Calculated properties

Q: What does r²SCAN ΔSCF give for a defect pair of a substitutional Te impurity at the As site and a substitutional B impurity at the Ga site in GaAs (gallium monoarsenide) (charge +1, atom: Te with 1 B at 2.39 Å and 3 Ga at 2.72 Å, part of the defect) (remark: such values missed their lab check, which had only other elements; one k-point can split like atoms by about 0.3 eV)?
A: The Te 3d binding energy minus that of tellurium substituting for arsenic in charge state +1 is 0.17 eV, the initial-state contribution to the Te 3d core-level shift relative to substitutional Te on the As site in charge state +1 is 0.23 eV and the Te 3d XPS shift due to final-state effects (referenced to tellurium substituting for arsenic in the +1 charge state) is -0.06 eV.